Computed values

Cd3MnO4 (P4/mmm) by GGA-PBE -> magnetic moment 0.0 μB/atom
FeGaO2Cl2, sheet by GGA-PBEsol -> magnetic moment 0.0 μB/atom
HfNi2O4 (P21) by PBE+U -> magnetic moment 0.0 μB/atom
PdCoFe2 (Cmmm), +1% biaxial strain in the (010) plane by GGA-PBEsol -> magnetic moment 1.9 μB/atom
FeSi (Fm-3m) by GGA-PBEsol (remark: not the ground state) -> magnetic moment 0.6 μB/atom [expt.: FeSi (phase not stated): saturation moment per atom = 0.1 μB (5 K, disordered alloy, per Fe atom, magnetisation measurements)]
CuPb2TeO6 (I4/m) by r²SCAN -> magnetic moment 0.1 μB/atom
Co2Ag2O3 (P21/c) by PBE+U -> magnetic moment 0.0 μB/atom
V3SSe2Te3, 2D form, on the lattice of Pt3SSe2Te3 by DFT-LDA -> magnetic moment 0.4 μB/atom